| compound | space group | case | method | remark | highest spin magnetic moment among all atomic sites [Bohr magnetons] |
|---|---|---|---|---|---|
| Cr1 Mn1 O4 | #11 | uniaxial strain ∥ [001]: +1.6% | PBE+U | - | 3.117 |
| Cr3 O8 Ta1 Tl2 | #166 | - | PBE+U | - | 3.120 |
| Cr2 Mg3 O7 | #63 | - | r2SCAN | - | 2.190 |
| Bi1 O6 Ru1 Sr2 | #225 | - | r2SCAN | not the ground state | 2.175 |
| MgZn3Cr8O16 | Cm | - | PBE+U | - | 2.930 |
| half-Heusler GdNiSb | - | - | HSE06 | - | 6.928 |
| As2 Ni2 O8 Sr1 | #148 | - | r2SCAN | - | 1.690 |
| B6 Ba2 Co1 O12 | #148 | - | rev-vdW-DF2 | - | 2.606 |